DFT results

Calculations on CaMgSbI (R-3m, no. 166) with r²SCAN+D3(BJ) yield a formation energy per atom of -1.34 eV atom⁻¹.